When C on the N site in MgSc₂InN (P4/mmm) (1-in-8 replacement) is calculated with r2SCAN, the lattice parameter along the a axis is 4.460 Å, the unit-cell edge length c is 4.364 Å, the avg. dopant–NN distance (6 neighbors) is 2.218 Å and the relative change in volume per atom is 0.830 %.
When a (0001)-oriented surface of Fe₄CoAl₂ (R3̄m) (d_slab = 11.5 Å) is calculated with PBEsol+DMFT, the highest long-lived on-site d-electron moment in the paramagnetic (PM) phase is 2.481 μ_B and the largest unscreened (instantaneous) d-shell local moment is 2.716 μ_B.
When Fe on the Mo site in A15 Mo₃Pt (Pm3̄n) (1-in-24 replacement) is calculated with MS0 (remark: doubtful: it includes the strain energy of another functional's geometry), the energy of substitution is 0.4 eV.
We ran HSE12s on Mo on the Hf site in Hf₂Zr₃CrN₆ (P3̄m1) (1-in-6 replacement) (remark: doubtful) and found that its cell spin magnetic moment is 8.001 μ_B.
We ran HSE06 on a (010)-oriented surface of K₂AgAuS₂ (C2/m) (d_slab = 9.5 Å) and found that its mean nearest-neighbor separation is 2.632 Å, its height difference between the highest and lowest nuclei in the film is 6.703 Å and its minimum nearest-neighbour distance is 2.321 Å.
We ran MACE-MPA-0 (machine-learned potential) on Cs₃Bi₃S₃Te₂Se (Cm) and found that its polycrystalline shear modulus in the Voigt-Reuss-Hill approximation is 14.46 GPa, its Hill Young's modulus EH is 37.19 GPa, its maximum phonon frequency at Γ (simulation cell) is 206.0 cm^-1, its mixing energy relative to CsBiSTe and CsBiSSe in the R3m structure is 6.374 meV per atom, its Hill-averaged Poisson ratio is 0.286 and its speed of sound (longitudinal, polycrystalline) is 2.920 km/s.
We ran r2SCAN on a (101̄0)-oriented surface of BaPdO₃ (P6₃mc) (d_slab = 19.6 Å) and found that its calculated VBM–CBM gap is 1.8 eV.
When a neutral missing Se atom in Sc₂Se (P3̄m1) (27-site supercell) is calculated with r2SCAN, the mean radial displacement of the defect's first coordination shell (positive outward) is -0.094 Å and the maximum host-atom displacement is 0.110 Å.
We ran mBJ on Mg3BeGe4P8 (C2) and found that its conduction-band effective mass is 0.34 m_0.
We ran LDA on the (11-20) surface of RbNbCl6 (R-3) (9.4 Å film) and found that its calculated VBM–CBM gap is 2.1 eV.
When Zn₄In₂AsPN₈ (Pm) is calculated with PBEsol, the mean nearest-neighbour (NN) distance of phosphorus for a coordination number of 4 is 1.670 Å and the mean nearest-neighbour (NN) distance of arsenic for a coordination number of 4 is 1.813 Å.
We ran WC on In substituting for Si in Si2GeSn (Fmm2) (1 in 16) (remark: doubtful: it includes the strain energy of another functional's geometry) and found that its energy of substitution is 0.3 eV.
When a (100)-oriented surface of FrPbBi (Imm2) (d_slab = 10.3 Å) is calculated with PBEsol, the γ_surf is 0.2 J m⁻².
When InGa₂AlO₆ (R3̄) is calculated with HSE06, the calculated max. energy gap near EF is 4.400 eV and the calculated ε(lowest unoccupied) − ε(highest occupied) is 4.400 eV.
We ran optB88-vdW on a (100)-oriented surface of Ca₂Pd₃Sb₂ (C2/m) (d_slab = 9.9 Å) (remark: doubtful: it includes the strain energy of another functional's geometry) and found that its γ_surf is 0.9 J m⁻².
We ran HSE06 on PtMn (P4/mmm) (remark: doubtful: the run may have ended in a false, metastable or unconverged electronic or spin state) and found that its DOS within ~0.4 eV of EF is 0.283 states/eV per atom.